Computed values

HfZr3NbN5 (space group Imm2)
functional: DFT-LDA
density of electronic states g(E) within roughly 0.2 eV on either side of the Fermi level: 0.363 states/eV per atom